{"formula": "LaYGeI₂", "case": "atomically thin sheet, -1.5% equibiaxial in-plane strain", "xc": "MACE-MPA-0 (machine-learned potential)", "strain-induced change in total energy [meV atom⁻¹]": 3.485, "mean in-plane 2D stress (positive = tensile) [N/m]": -1.136}
{"formula": "InGaAlSb₃", "sg": "P3m1", "xc": "DFT (PBEsol)", "lowest ω_opt(Γ) (< 0 if imaginary) [1/cm]": 33.48}
{"formula": "ScYO₃", "sg": "R-3c", "xc": "DFT (PBE)", "a [angstrom]": 5.746, "unit-cell edge length c [angstrom]": 15.03, "theoretical density [g cm⁻³]": 4.216, "⟨dNN⟩ [angstrom]": 2.030, "shortest center-to-vertex distance in the O coordination polyhedron [angstrom]": 1.971, "longest center-to-vertex distance in the O coordination polyhedron [angstrom]": 1.971, "measured": "ScYO3 (perovskite, Pnma): density 4.931 g/cm³ (from unit-cell volume)"}
{"formula": "RbNaPb₂F₆", "sg": "P4/mmm", "xc": "SevenNet-l3i5 (machine-learned potential)", "remark": "doubtful: it relaxed to a cell whose proportions differ from the given one's by over 8%", "average volume per atom [Å³/atom]": 22.3}
{"formula": "body-centered cubic niobium", "case": "+2% biaxial strain in (001), no Poisson relaxation", "xc": "DFT (PBEsol)", "electronic density of states near the Fermi level (within about 0.2 eV) [states/eV per atom]": 1.553, "⟨vF⟩ [10⁵ m/s]": 5.456, "average in-plane stress (tensile positive) [GPa]": 7.565}
{"formula": "In₂SeS", "case": "atomically thin sheet, +1% equibiaxial in-plane strain", "xc": "optB88-vdW", "hole effective mass (harmonic mean over directions) [m0]": 3.490}
{"formula": "MgGaAlO₄", "sg": "Imma", "case": "+1.5% biaxial strain parallel to (001)", "xc": "PET-OMAD-S (machine-learned potential)", "average volume per atom [Å³/atom]": 10.1}
{"formula": "AlBNP", "sg": "P3m1", "case": "external pressure of 5 GPa", "xc": "DFT (PBE)", "a [angstrom]": 3.144, "unit-cell edge length c [angstrom]": 5.284, "theoretical density [g cm⁻³]": 3.039, "⟨dNN⟩ [angstrom]": 1.763}